When an ordered monolayer of the amine C6H7N (R-NH2 → RNH2*, R = phenyl) on clean iridium (111) surface (grafting density 4.49 molecules/nm², 2 per simulation cell) is calculated with rev-vdW-DF2 (remark: not checked against measurements; a thicker slab probably binds a little more strongly; not every molecule is bonded to the surface), the average reaction energy per adsorbate (uncoated surface and gas as reference, negative = favourable) is -1.15 eV and the energy change per unit area on reaction of the gas with the uncoated surface (negative if energy is released) is -5.2 eV/nm².
When an ordered monolayer of the phosphonic acid C11H26NO3P (R-PO(OH)2 → RPO3H* + H*, R = 11-aminoundecyl, H* on a surface anion) on bare monoclinic ZrO$_{2}$(-111) substrate (grafting density 2.25 molecules/nm², 1 per simulation cell) is calculated with rev-vdW-DF2 (remark: not checked against measurements; protons moved, so the layer isn't quite the equation's product), the average reaction energy per adsorbate (uncoated surface and gas as reference, negative = favourable) is -4.17 eV and the energy change per unit area on reaction of the gas with the uncoated surface (negative if energy is released) is -9.4 eV/nm².
When an ordered monolayer of C6H6O (R-OH → RO* + H*, R = phenyl, H* on a surface anion) on pristine α-Al$_{2}$O$_{3}$(1-102) (grafting density 4.11 molecules/nm², 2 per simulation cell) is calculated with r²SCAN+rVV10 on rev-vdW-DF2 geometries (remark: not checked against measurements), the average reaction energy per adsorbate (uncoated surface and gas as reference, negative = favourable) is -2.27 eV.
When an ordered monolayer of the phosphonic acid C12H27O3P (R-PO(OH)2 → RPO3H* + ½ H2, R = dodecyl) on clean rhenium (0001) surface (grafting density 4.36 molecules/nm², 2 per simulation cell) is calculated with optB88-vdW on rev-vdW-DF2 geometries (remark: not checked against measurements), the average reaction energy per adsorbate (uncoated surface and gas as reference, negative = favourable) is -3.70 eV.
When an ordered monolayer of the phosphonic acid C10H6F17O3P (R-PO(OH)2 → RPO3H* + H*, R = 1H,1H,2H,2H-perfluorodecyl, H* on a surface anion) on adsorbate-free wurtzite-structure ZnO(10-10) (grafting density 2.98 molecules/nm², 1 per simulation cell) is calculated with BEEF-vdW on rev-vdW-DF2 geometries (remark: not checked against measurements), the average reaction energy per adsorbate (uncoated surface and gas as reference, negative = favourable) is -3.83 eV.
We ran optB88-vdW on rev-vdW-DF2 geometries on an ordered monolayer of the alkyne C10H18 (R-C≡CH → RCC* + ½ H2, R = octyl) on clean aluminum (111) surface (grafting density 4.15 molecules/nm², 2 per simulation cell) (remark: not checked against measurements; a thicker slab binds a little more weakly) and found that its average reaction energy per adsorbate (uncoated surface and gas as reference, negative = favourable) is -1.43 eV.
We ran r²SCAN+rVV10 on rev-vdW-DF2 geometries on an ordered monolayer of the sulfonic acid C10H5F17O3S (R-SO3H → RSO3* + H*, R = 1H,1H,2H,2H-perfluorodecyl, H* on a surface anion) on clean rutile GeO$_{2}$ (110) surface (grafting density 2.8 molecules/nm², 1 per simulation cell) (remark: not checked against measurements; sensitive to the slab's thickness) and found that its average reaction energy per adsorbate (uncoated surface and gas as reference, negative = favourable) is -3.55 eV.